Simulation summary

Li4Bi2Al2Se3S5 in P1 by PBEsol => enthalpy of formation -0.89 eV atom⁻¹
RbBeSb in P6₃/mmc, #194 by mBEEF => enthalpy of formation -0.30 eV atom⁻¹
YbH4P2 in I41/amd by PBEsol => enthalpy of formation -0.32 eV atom⁻¹
ZrTi2V in P4/mmm by r2SCAN => enthalpy of formation 0.09 eV atom⁻¹
Ir₃Rh₃Pt₂Al₈ in C2/m, #12 by MS1 (remark: doubtful: it includes the strain energy of another functional's geometry) => enthalpy of formation -1.09 eV atom⁻¹
Zr₃TaSn₂ in P-3m1, #164 by revTPSS (remark: doubtful: it includes the strain energy of another functional's geometry) => enthalpy of formation -0.44 eV atom⁻¹
TiCr₂AlC₂ in P6₃/mmc, #194 by r2SCAN (remark: doubtful: it includes the strain energy of another functional's geometry) => enthalpy of formation -0.42 eV atom⁻¹
SrTiV2O8 in P-3m1, started as P-3m1 by LDA (remark: doubtful: it includes the strain energy of another functional's geometry) => enthalpy of formation -3.03 eV atom⁻¹
Heusler TiRu₂Al by r2SCAN => enthalpy of formation -0.84 eV atom⁻¹
SbGa₃N₂P₂ in P3m1, #156 by HSE06 (remark: doubtful: it includes the strain energy of another functional's geometry) => enthalpy of formation 0.04 eV atom⁻¹
Pb3Zn5S6Te2 in P3m1 by PBEsol => enthalpy of formation -0.46 eV atom⁻¹
TiMo₂TaSe₈ in P-6m2, #187 by r²SCAN+rVV10 => enthalpy of formation -0.88 eV atom⁻¹
Nb3Ni4 in I4/mmm by PBEsol => enthalpy of formation -0.20 eV atom⁻¹
IrNi₂Ge₄ in R-3m, #166 by PET-OMat-S (machine-learned potential) => enthalpy of formation -0.23 eV atom⁻¹
Ag8Pb in I4/mmm by PBEsol => enthalpy of formation 0.04 eV atom⁻¹
Ti2RuGe2 in P4/mbm by HSE06 => enthalpy of formation -0.69 eV atom⁻¹
Ti₂Ni₂Au in P4/mbm, #127 by PBEsol => enthalpy of formation -0.50 eV atom⁻¹
Rb₂YBiS₄ in P2/m, #10 by HSE06 => enthalpy of formation -1.43 eV atom⁻¹
BeHg₄Se₃Te₂ in Imm2, #44 by r2SCAN => enthalpy of formation -0.26 eV atom⁻¹
Mg₃Cu₂Hg₂P₄ in P-3m1, #164 by HSE06 (remark: doubtful: it includes the strain energy of another functional's geometry) => enthalpy of formation -0.22 eV atom⁻¹
Sc₃Ga in I4/mmm, #139 by r2SCAN => enthalpy of formation -0.32 eV atom⁻¹
Ge7C in P-43m by optB88-vdW (remark: doubtful: it includes the strain energy of another functional's geometry) => enthalpy of formation 0.30 eV atom⁻¹
tetragonal Sr₂CoOsO₆ by PBEsol => enthalpy of formation -1.89 eV atom⁻¹
CrCoPt6 in P4mm by PET-OMat-S (machine-learned potential) => enthalpy of formation -0.16 eV atom⁻¹